DFT results

## HfTa2SiC4 (#156)
PET-MAD-S 1.6 (machine-learned potential) results
remark: without LO-TO splitting
highest Γ-point phonon frequency: 798 cm-1